DFT results

1.4×10²¹ cm⁻³ Zn-doped GaAlAs₂ (P-4m2 host, Ga-site dopant fraction 12.5%), ordered alloy, neutral dopants in a periodic supercell, undoped r2SCAN lattice parameters, without SOC; r2SCAN (remark: not checked against measurements); VBM shift upon doping, with host-core alignment 0.134 eV; spectral weight retained by the valence band edge 96 %; zinc character of the valence band edge 3.6 %; EC(doped) − EC(undoped) with the host cores aligned 0.176 eV; remaining spectral weight at the bottom of the conduction band 96 %; Zn contribution to the conduction band minimum 3.0 %